IrTe<sub>6</sub>Br<sub>3</sub> [R-3c, no. 167] | DFT-PBE | magnetization M 0.00 μ_B/atom